First-principles data

crystal; space group; system; functional; remark; result
boron oxide; R-3c; 2D sheet, 4 layers; LDA; -; conduction-band effective mass 0.54 m0
ordered Sc₀.₅In₀.₅N; I4₁/amd; (001) surface, 9.1 Å film; PBEsol; -; E_surf 1.11 J/m^2
AlB2-type scandium diboride; P6/mmm; -; PBE; -; "near-Fermi-level density of states (DOS, window half-width ≈ 0.4 eV) 0.300 states/eV per atom; polarization-averaged intraband plasma energy 5.533 eV; intraband plasma frequency ωp (E ∥ ab) 5.644 eV; Drude plasma energy ħω_p along the c axis 5.305 eV; orientation-averaged ρλ product 10.01 10⁻¹⁶ Ω m²; resistivity–mean free path product in the basal plane 9.500 10⁻¹⁶ Ω m²"
scandium niobium sulfide (ScNbS₄); P2/m; -; PBE; doubtful: it includes the strain energy of another functional's geometry; ΔEf -1.28 eV per atom
SnSi7C8; Pm; neutral H interstitial, 32-atom cell, from the pure elements; PBE+D3; doubtful: it includes the strain energy of another functional's geometry; formation energy E_f 2.60 eV
ordered Ga₀.₄Al₀.₆; C2/m; (010) surface, 7.4 Å film; r2SCAN; doubtful: it includes the strain energy of another functional's geometry; E_surf 0.78 J/m^2
MgZnO2; R-3m; Cl substituting for O, under +2.4% of biaxial strain in the (0001) plane ({111} on the underlying cubic axes), 1 in 14; PBEsol; -; substitution energy 4.60 eV
thallium indium gallium selenide (Tl₂InGaSe₄); I-42m; -; PBE; -; conduction-band effective mass 0.39 m0
matlockite-type barium hydride chloride; -; -; MACE-MPA-0 (machine-learned potential); -; ΔEf -1.68 eV per atom
VN; P63/mmc; Mn substituting for V, 1 in 18; PBE; doubtful; substitution energy 1.50 eV
Mg₂ZnCdSn₄O₁₂; Pm; -; r2SCAN; doubtful: it includes the strain energy of another functional's geometry; ΔEf -2.01 eV per atom
intermetallic Ti₃Sn; Pm-3m; V_{Ti}⁰ defect, 32-atom cell, Sn-rich; PBEsol; -; formation energy E_f 1.19 eV
HfZrO4; I-4m2; (100) surface, 8.0 Å film; optB88-vdW; -; VBM depth below vacuum 6.99 eV
In₈Se₄Te₃S; -; 2D sheet; PBE; doubtful: the cell and its end members may not have kept one structure; ΔE_mix vs. isostructural 2D In₂SeS and 2D In₂SeTe -1.414 meV atom⁻¹
calcium palladium arsenide (CaPd₂As₂); I4/mmm; (100) surface, 4.3 Å film; PBEsol; -; work function Φ 4.17 eV
ordered Hf₀.₅Zr₀.₅N; P-6m2; -; MACE-MPA-0 (machine-learned potential); -; volume 12.0 Å³/atom